Calculated properties

r²SCAN run on V2Pd in #227, N_i^0, periodic cell with 24 atoms finished: electronic density of states near the Fermi level (within about 0.4 eV) = 0.864 states/eV per atom